OH-terminated amorphous SiO2 (4.1 OH nm⁻²), reaction O-H* + HfCp(NMe2)3 → O-Hf(C5H5)(NMe2)2* + HNMe2 (HfCp(NMe2)3 = (cyclopentadienyl)tris(dimethylamido)hafnium) at a full inhibitor layer of (dimethylamino)dimethyl(octyl)silane (bound by SiMe2(nOct)(NMe2) + H* → SiC10H23* + C2H7N; 2.8 per nm²), less one molecule per cell,, 1.45 nm² cell / r²SCAN+rVV10 (remark: an unconfirmed saddle; one patch of a glass that a learned potential made; the reference layer relaxed to a lower form; the slab has a lower form) / interatomic distance between the reacting hydrogen and nitrogen atoms at the transition state: 1.46 Å / interatomic distance between the reacting hafnium and oxygen atoms at the transition state: 2.87 Å / interatomic distance between the reacting oxygen and hydrogen atoms at the transition state: 1.08 Å / interatomic distance between the reacting hafnium and nitrogen atoms at the transition state: 2.18 Å